Computed values

At the HSE06 level, Mn<sub>i</sub> in zircon-type O<sub>4</sub>SiZr shows a minimum Mn–O interatomic distance in charge state +4 of 1.84 Å, a minimum Mn–O interatomic distance in charge state +3 of 1.83 Å, a minimum Mn–O interatomic distance in charge state +2 of 1.97 Å, a minimum Mn–O interatomic distance in charge state +1 of 2.00 Å, a minimum Mn–O interatomic distance in charge state 0 of 2.02 Å and a minimum Mn–O interatomic distance in charge state -3 of 2.00 Å.

At the r2SCAN level, fluorine-doped rutile GeO<sub>2</sub> (P42/mnm), 1.04% O-site substitution, 7.5×10²⁰ cm⁻³ (periodic dopants in charge state q = 0, undoped lattice parameters from r2SCAN, w/o SOC) (remark: not checked against measurements) shows a Fermi energy E<sub>F</sub> above the conduction-band minimum (CBM) of 0.888 eV.

According to LAK ΔSCF on r2SCAN geometries, a Zn atom (with a share of the trapped electrons; neighbours O at 2.01, 2.04 and 2.08 Å; nearest metal Zn at 2.50 Å; 1.87 Å from the defect) at an O vacancy with one H 3.9 Å away (charge -1; as H on metal; the missing O was bonded to 4 Zn; the metals nearest to the vacant site are Zn at 1.6 Å, Zn at 1.8 Å, Zn at 1.9 Å, Zn at 2.1 Å and Zn at 2.9 Å) in amorphous Ga-Zn mixed oxide with a molar Ga-to-Zn ratio of 1:2 (remark: not checked against measurements; a learned potential made the glass; it may ionize in a larger cell; metals trap two of the electrons, and in HSE06 such forms are almost never as stable as charge +1; without the cell's charged background, about 0.2 eV higher per unit of positive charge) has a ΔE<sub>B</sub>(Zn 2p) with respect to the pristine-film Zn average of -0.30 eV.

At the RPBE on rescaled r2SCAN geometries level, cleavage through a sheet of interstitial H in the (100) plane of Mo [Im-3m] (1 H per 4 primitive in-plane unit cells (planar density 2.52 × 10¹⁴ cm⁻²), electrically neutral cell, fracture plane between layers initially 1.58 Å apart) (remark: not checked against measurements; may be of another magnetic state) shows an energy per unit cross-sectional area to cleave into two relaxed surfaces of 5.42 J/m2.

According to harmonic transition-state theory on r2SCAN+rVV10//rev-vdW-DF2, TaF<sub>5</sub>* dissociation into TaF<sub>4</sub>* and F* on Si-terminated TaSi<sub>2</sub>(10-12) with 17.7 preadsorbed Ta atoms per nm² (A = 1.53 nm²) (remark: the same calculation in rev-vdW-DF2 missed its lab check on clean surfaces' barriers; the layer has a lower arrangement that the search missed; the surface itself rearranges; a lower path, on which other bonds change too, may exist; may be too fast, as any rise to the separated fragments isn't counted) has a log10 of the reaction probability per gas-surface collision at 300 °C of 0.0.

At the RPBE//rev-vdW-DF2 level, the breakup of surface-bound SiCl<sub>2</sub>I into an adsorbed SiClI fragment and one chlorine adatom on the scandium/silicon-terminated (010) face of ScSi (c the shortest axis, b the longest) (remark: not checked against measurements) shows a reaction energy E<sub>rxn</sub>, non-interacting separate adsorbates of -1.01 eV.

According to r2SCAN, a free-standing 2 nm diameter [110] nanowire of Si<sub>2</sub>W [I4/mmm] (106-atom W<sub>36</sub>Si<sub>70</sub> repeat unit, axial transport at 300 K) (remark: not checked against measurements) has a ballistic Landauer conductance of 8.65 G₀, an area-specific ballistic conductance G<sub>bal</sub>/A of 0.214 ×10¹⁵ S/m², a ratio of ballistic conductance per cross-sectional area to that of the bulk of 1.63 and a conductivity relative to bulk at the same constant relaxation time of 0.463.

According to r2SCAN+rVV10, the reaction O-W(NtBu)2(NMe2)* + H → O-W(NtBu)2(NMeCH2)* + H2 (hydrogen abstraction by a radical; following O-H* + W(NtBu)2(NMe2)2 → O-W(NtBu)2(NMe2)* + HNMe2; the grafted W is bonded to one O of the surface) on α-cristobalite SiO2(101) with 4.9 single silanols per nm² (1.63 nm² cell) (remark: not checked against measurements; no other adsorption site was searched) has a binding energy of the reactant to the surface (negative if bound) of -0.06 eV.

At the r2SCAN level, C on N's site next to C on N's site in Si2N2O [Cmc21] (in its lowest form at each charge) (remark: the supercell may bias an open shell's anisotropy; not checked against measurements) shows a lowest eigenvalue of the elastic dipole tensor in charge state -1, with the Fermi level at the VBM (positive for lattice expansion) of 7.6 eV, a second-largest principal value of the elastic dipole tensor P<sub>ij</sub> at q = -1 with the Fermi level at the valence band edge (positive sign for expansion) of 9.9 eV and a highest principal component of the elastic dipole tensor, P<sub>max</sub> (charge state -1, Fermi level at the valence band maximum, positive for expansion of the host) of 15.0 eV.

At the r2SCAN+rVV10//rev-vdW-DF2 level, the reaction H<sub>2</sub>* → 2 H* on Al/Sc-terminated Al<sub>3</sub>Sc(111) precovered with 8.6 CH<sub>3</sub> per nm² (A = 1.16 nm²) (remark: the same calculation in rev-vdW-DF2 missed its lab check on clean surfaces' barriers; it binds differently on the clean surface) shows a difference in gas-referenced transition-state energy between the covered and clean surfaces (covered − clean) of 0.38 eV.

According to r2SCAN on HSE06 geometries, B on Si's site next to interstitial F in 4H-SiC [P63mc] (4H polytype, charge -1, spin 1/2, on the quasi-cubic site of Si, about C1 symmetry, nucleus: C with 3 Si at 1.80 to 1.83 Å and 1 F at 1.90 Å, with the most spin) (remark: this charge is never the stable one) has an atomic spin population (Voronoi partitioning) of 0.602 electrons.

At the CCSD(T)//ωB97X-D3(BJ) level, the gas-phase dissociation InMe2(SiMe3) → InMe(SiMe3) + CH3 (remark: not checked against measurements) shows a bond cleavage energy at 0 K of 2.67 eV.

According to HSE06, the N<sub>O</sub>–Y<sub>Ge</sub> complex in alpha-quartz GeO<sub>2</sub> (charge +1, spin 1/2, about C1 symmetry, nucleus: O with 1 Ge at 1.70 Å and 1 Y at 2.05 Å, 3.3 Å from the atom with the most spin) (remark: a lower, rearranged state exists) has an oxygen-17 hyperfine interaction tensor eigenvalue closest to zero of 0.68 MHz, a ¹⁷O A-tensor eigenvalue of intermediate magnitude of 0.84 MHz, a principal component of A(¹⁷O) with the largest absolute value of -4.05 MHz and a core contribution to the ¹⁷O Fermi contact term of 1.25 MHz.

At the r2SCAN+rVV10 level, HCl/hydroxylated m-ZrO<sub>2</sub>(-111), θ(HCl) = 3.0 nm⁻², bridging OH before adsorption 4.5 nm⁻² (cell area 1.33 nm²) (remark: a rebuilt layer, which a real surface needn't reach) shows a ⟨q<sub>Bader</sub>⟩ before modification, surface Zr sites taking up 1 added Cl of 2.67 e, a mean QTAIM (Bader) atomic charge of surface Zr in the modified surface, 1 added Cl attached of 2.66 e, an average backbond length to O before the modification for surface Zr bound to 1 of the added Cl (intact backbonds only) of 2.164 Å and a mean d(Zr–O) of intact back bonds, post-modification, surface Zr with 1 added Cl of 2.156 Å.

At the r2SCAN level, an O atom (bonded to 2 In and 2 Zn; 3.19 Å from the defect) at two interstitial H from a split H2 (charge 0; as one H on metal and a hydroxyl; the metals nearest to either H are Zn at 1.6 Å, Zn at 2.3 Å, Zn at 2.4 Å, Zn at 2.4 Å and Zn at 2.6 Å) in amorphous In-Zn oxide (In:Zn = 1:3) (remark: not checked against measurements; a learned potential made the glass; with the core hole its sign may differ) shows an initial-state O 1s core-level shift (CLS) from the mean O binding energy in the defect-free film of 0.07 eV and an O 1s BE shift (initial state only, same atom, defective minus pristine) of -0.10 eV.

According to PBEsol on rescaled r2SCAN geometries, F trapped at a vacancy of Si in Si<sub>2</sub>Zr [Cmcm] (energetically preferred Si site, F adjacent to 2 Zr and 3 Si, includes forming the vacancy, F<sub>2</sub> gas as the fluorine source, removed atom going to pure silicon) (remark: not checked against measurements) has a dissolution energy neglecting zero-point vibrations of -1.26 eV and a solution energy E<sub>sol</sub> with r²SCAN ZPE of -1.24 eV.